Calculated properties

ZrMn2Zn3 [P4/mmm], -2% biaxial strain in the (001) plane / N12 / net magnetization 0.00 Bohr magnetons per atom
Ag2ZnSiS2Te2 [C2] / DFT (PBEsol) / calculated VBM–CBM gap 0.00 eV